Calculated properties

When the reaction O-Hf(C5H5)(NMe2)2* + O → O-HfO(C5H5)(NMe2)* + NMe2 (ligand's substitution by a radical; following O-H* + HfCp(NMe2)3 → O-Hf(C5H5)(NMe2)2* + HNMe2; the grafted Hf is bonded to one O of the surface) on α-cristobalite SiO2(101) surface with 4.9 single silanol groups/nm² (in-plane supercell area of 1.63 nm²) is calculated with HSE06-D3(BJ)//r2SCAN+rVV10 (remark: not checked against measurements), the reaction energy (from the separated reactants to the separated products) is -2.15 eV. We ran HSE06 on Al incorporated on the Si sublattice next to B incorporated on the C sublattice (AlSi–BC) in 4H-carborundum (4H polytype, charge -1, spin 1/2, on the hexagonal site of Si and the quasi-cubic site of C, about Cs symmetry, nucleus: C with 4 Si at 1.88 to 1.90 Å, 2.99 Å from the atom with the most spin) and found that its principal ¹³C hyperfine value (smallest in size) is 10.7 MHz, its principal ¹³C hyperfine value (middle in size) is 11.0 MHz, its principal ¹³C hyperfine value (largest in size) is 22.7 MHz and its core-polarization part of the isotropic ¹³C hyperfine coupling is -4.03 MHz. We ran a mean-field microkinetic model on optB88-vdW//rev-vdW-DF2 (worse than guessing on published processes) on thermal ALD of Mo2N on Mo/N-terminated β-Mo2N(001) from MoCl5, then (CH3)3CNH2 (doses: 10 Pa for 2 s then 100 Pa for 10 s, with 5 s purges) (remark: this model missed its lab check; the model lacks some of a nitride's states, so a lack of growth may be false; no growth of Mo2N, with solid MoCl2 favoured; that may be false, as this functional puts deposition too far uphill) and found that its net Mo growth per cycle (100 °C) is 0.00 atoms/nm², its net N growth per cycle (100 °C) is 0.00 atoms/nm², its net Mo growth per cycle (200 °C) is 0.00 atoms/nm², its net N growth per cycle (200 °C) is 0.00 atoms/nm², its net Mo growth per cycle (300 °C) is 0.00 atoms/nm² and its net N growth per cycle (300 °C) is 0.00 atoms/nm². We ran r2SCAN on one P atom captured by the Al monovacancy in tetragonal TiAlN2 (I41/amd) (P with 3 NN N, one host atom moved: Ti_Ti → Ti_Al) (remark: not checked against measurements; the small cell strains the interstitial, raising its energy; the lone vacancy reconstructs, with one Ti atom moved from its own site to a site of Al) and found that its binding energy of interstitial P to the vacancy (positive if they attract, without zero-point energy) is 3.61 eV and its binding energy of interstitial P to the vacancy (positive if they attract, with zero-point energy) is 3.63 eV. When a C dangling bond (backed by three Si, a C adatom over a second-layer C) near the interface of SiO2 on the polar faces of 4H-SiC (0.5 Å into the amorphous SiO2 from interface 1, the Si face, (0001), of 4H-SiC against SiO2, total charge 0, reaction: C• + HF → C-F + H) is calculated with r2SCAN (remark: one path at one site in one model; a route with other bond changes is lower; the released atom ends up bonded, not free; an end point may not be fully relaxed; the climb out of an intermediate well exceeds this barrier; more than one step, with one saddle converged; not checked against measurements), the reverse barrier is 1.93 eV. We ran harmonic transition-state theory on RPBE//rev-vdW-DF2 on the elementary step H2* → 2 H* on the Al-terminated (110) surface of Al3Ti bearing 8.6 preadsorbed I per nm² (in-plane cell area 1.4 nm²) (remark: the layer has a lower arrangement that the search missed; the surface itself rearranges; counts from the reactant's rearranged layer; the top may be too high, as its layer is in a higher form than the reactant's; the search may have missed a lower arrangement of the layer; may include a further rebuilding of the surface; a lower path may have been missed; DFT didn't follow the whole path) and found that its log10 of the reaction probability per collision from the gas (300 °C, if the layer doesn't block it) is -16.6. We ran HSE06 on H_i near the interfaces of the HfO2/SiO2/Si(001) stack (2.8 Å inside a-SiO2, from interface 3, the second interface of SiO2 with HfO2, bonded to 1 O in the +1 charge state and to 1 Si in the -1 state) (remark: one site in one model; shallow levels aren't counted; includes a wider rearrangement of the stack; its rebonding leaves an atom further out short of a bond) and found that its stable charge with the Fermi level at the VBM of Si is 1 e and its stable charge with the Fermi level at the CBM of Si is -1 e. When an added O atom (bonded to 2 Si at 1.63 Å with an angle of 148°; 0.6 Å into the Si from the interface) at a regular Si-Si bond with added O (charge 0; 0.9 Å into the Si from the interface) in a stack of Si4O5N2/Si(001) interface is calculated with PBEsol ΔSCF on HSE06 geometries (remark: atoms' shifts narrowly missed their lab check; one small model of the interface; includes this model's interface dipole), the core-level O 1s binding-energy shift (relative to the mean line inside the amorphous Si4O5N2 without the defect) is -1.09 eV, the initial-state part of the O 1s shift (relative to the mean line inside the amorphous Si4O5N2 without the defect) is -0.06 eV and the final-state (screening) part of the O 1s shift (relative to the mean line inside the amorphous Si4O5N2 without the defect) is -1.03 eV. We ran HSE06 on r2SCAN geometries on a Zn atom (bonded to 4 O at 1.99 to 2.02 Å) in amorphous In-Ga-Zn-O (In:Ga:Zn = 2:1:3) (defect-free, melt-quenched sample 7) (remark: such values missed their lab check; a learned potential made the glass) and found that its quadrupole coupling C_Q of ⁶⁷Zn is 19.0 MHz. When a •N≡Ga3 dangling bond with an added F, near the interface of SiO2 on polar-face Al0.25Ga0.75N (interface 2 (SiO2 on N-polar Al0.25Ga0.75N(000-1)), 1.1 Å into the Al0.25Ga0.75N) is calculated with HSE06 (remark: one site in one model; a lower structure may be missing; the passivant doesn't stay bonded at the defect; the defect moves or rebonds away from this site; this method missed its lab check), the transition level above valence band of Al0.25Ga0.75N (-1/-2) is 2.43 eV. We ran ωB97X-D3(BJ) on the product complex of the gas-phase ligand exchange Ti(N(CH3)2)2Cl2 + Al(CH3)3 → Ti(N(CH3)2)2(CH3)Cl + Al(CH3)2Cl (S = 0) and found that its entropy at 298 K and 1 bar relative to the separated reactants is -212.4 J/(mol K), its N-Al distance (additional bond between the two reactants) is 1.95 Å, its N-Al Mayer bond order (additional bond between the two reactants) is 0.56 and its total Hirshfeld charge on the first reactant's atoms is 0.10 e. We ran DD-r2SCAN on a substitutional Bi dopant next to a substitutional Pt dopant (BiSi–PtSi) in c-elemental silicon (μ_tot(q = +1) = 0 μB, μ_tot(q = 0) = 1 μB) (remark: the spin is unsure; such barriers missed their lab check, and real ones can be far lower) and found that its Marcus capture barrier (electron capture at charge +1) is 0.28 eV and its Marcus capture barrier (hole capture at charge 0) is 0.11 eV. When V_O + Cl near the interface of a-HfO2 on a-SiO2 (1.2 angstroms inside the HfO2 (amorphous) from interface 1) is calculated with HISS (remark: one site in one model; shallow levels aren't counted; includes a wider rearrangement of the stack), the stable charge with the Fermi level at the VBM of amorphous HfO2 is 1 e and the stable charge with the Fermi level at the CBM of amorphous HfO2 is -1 e. When a Zn atom (bonded to 4 O; 3.99 Å from the defect) at an O vacancy (charge +2; the missing O was bonded to 1 In and 2 Ga; nearest metals Ga at 2.1 Å, Ga at 2.2 Å, In at 2.8 Å, In at 3.4 Å and In at 3.5 Å) in amorphous In-Ga-Zn-O (In:Ga:Zn = 3:1:1) is calculated with LAK on r2SCAN geometries (remark: such values missed their lab check; a learned potential made the glass), the quadrupole coupling C_Q of ⁶⁷Zn is -11.2 MHz. We ran HSE06 on r2SCAN geometries on an O atom (bonded to 2 Ga and 1 Zn at 1.83 to 1.93 Å) in amorphous In-Ga-Zn-O (In:Ga:Zn = 1:3:2) (defect-free, melt-quenched sample 6) (remark: such values missed their lab check; a learned potential made the glass) and found that its quadrupole coupling C_Q of ¹⁷O is 5.57 MHz. When CH3CH(CH3)OH* → CH3CH(CH2)OH* + H* on ethylbenzene-precovered Ru(0001) (1.3 molecules/nm²) (1.59 nm² cell, PhEt: ethylbenzene) is calculated with harmonic transition-state theory on RPBE//rev-vdW-DF2 (remark: may be too fast, as any rise to the separated fragments isn't counted; the reactant is unbound in this method, so this means little), the log10 of the forward rate constant in s⁻¹ (200 °C) is 3.5, the log10 of the forward rate constant in s⁻¹ (300 °C) is 5.1 and the log10 of the forward rate constant in s⁻¹ (400 °C) is 6.2. We ran ωB97M-V//ωB97X-D3(BJ) (ωB97X-V for some structures) on the reaction of NiCl2 with SiHCl3 to form Ni(SiCl3)Cl and HCl in the gas phase and found that its Eckart tunneling factor at the highest transition state (100 °C, singlet path) is 1, its Eckart tunneling factor at the highest transition state (200 °C, singlet path) is 1, its Eckart tunneling factor at the highest transition state (300 °C, singlet path) is 1 and its Eckart tunneling factor at the highest transition state (400 °C, singlet path) is 1. We ran PBEsol on HSE06 geometries on Mo incorporated on the Zr sublattice (MoZr) in monoclinic zirconium(IV) oxide (P21/c) (charge +1, spin 1/2, about C1 symmetry, nucleus: Zr with 7 O at 2.03 to 2.28 Å, 3.32 Å from the atom with the most spin) (remark: not checked against measurements) and found that its quadrupole coupling eQVzz/h of ⁹¹Zr is -25.2 MHz. When a substitutional Ag dopant (AgC) in cubic diamond (carbon) (μ_tot(q = +1) = 2 μB, μ_tot(q = 0) = 3 μB) is calculated with r2SCAN (remark: the spin is unsure; such values missed their lab check), the relaxation energy (charge +1, from the geometry of charge 0) is 0.15 eV, the Huang Rhys factor (charge +1, from the geometry of charge 0) is 4.0, the effective phonon energy (charge +1, along the +1/0 configuration coordinate) is 37 meV, the relaxation energy (charge 0, from the geometry of charge +1) is 0.14 eV, the Huang Rhys factor (charge 0, from the geometry of charge +1) is 3.9 and the effective phonon energy (charge 0, along the +1/0 configuration coordinate) is 35 meV. When the breaking of the Si-N bond in a cluster model of SiCN, SiF3-N(CH3)2, on reaction with HF in the aqueous phase (3 additional explicit H₂O, etchant at 1 mol L⁻¹, associative reaction path) is calculated with ωB97M-V/SMD//B3LYP-D4 (remark: this method missed its lab check), the Gibbs energy of the product complex relative to the separated reactants (25 °C) is -118.7 kJ/mol. We ran r2SCAN+rVV10 on a surface Ti atom (bonded to 8 Si, and to F of the adsorbate; 0.2 Å above the adsorbate-free surface's top heavy atom) beside reacted CF (split into C (on Si and Ti) and F (on Ti)) on bare C54-TiSi2(001) (coverage 0.64 per nm²) (remark: the thin slab distorts; the surface is metastable, as it has a lower form; other products may be lower) and found that its shortest bond length Ti-Si is 2.68 Å, its longest bond length Ti-Si is 2.93 Å and its bond length Ti-F (to the adsorbate) is 1.80 Å. When the fifth transition state in the aqueous cleavage of the Si-N bond of Si(NH2)F2-N(SiH3)2 (a cluster model of silicon nitride) by HF2⁻ with NH4⁺ (3 further explicit waters, etchant at 1 mol/L, its parts already together, associative path; at this point: Si-N breaks) is calculated with ωB97M-V/SMD//B3LYP-D4, the Si-N Wiberg bond order (bond to the leaving group) is 0.06, the intrinsic atomic orbital charge on the central Si is 2.04 e and the intrinsic atomic orbital charge on the leaving N is -1.18 e. We ran harmonic transition-state theory on rev-vdW-DF2 on the reaction NiCp(NO)* → Ni(cyclo[CCHCHCHCH])(NO)* + H* on Al-terminated Ni2Al3(10-11) (remark: this method missed its lab check on barriers; it probably has a faster way to split; only an estimate, as no saddle converged; further bonds break past the saddle) and found that its log10 of the forward rate constant in s⁻¹ (200 °C) is 11.0, its log10 of the forward rate constant in s⁻¹ (300 °C) is 11.5, its log10 of the forward rate constant in s⁻¹ (400 °C) is 11.8, its log10 of the backward rate constant in s⁻¹ (300 °C, per site at unit coverages) is 10.0 and its log10 of the reaction probability per collision from the gas (300 °C) is 0.0. When Sb incorporated on the Y sublattice (SbY) in cubic yttrium sesquioxide (Ia-3) (6-fold O-coordinated Y site, mean distance 2.28 Å, total magnetic moment 0 μB for q = 0 and 1 μB for q = -1, metastable configuration for q = 0) is calculated with HSE06 (remark: one charge is never the lowest (negative U); the carrier changes its orbital on the way; one vibration describes it poorly; the host also self-traps holes; from an extrapolated curve; such barriers missed their lab check, and real ones can be far lower), the Marcus capture barrier (hole capture at charge -1) is 0.84 eV.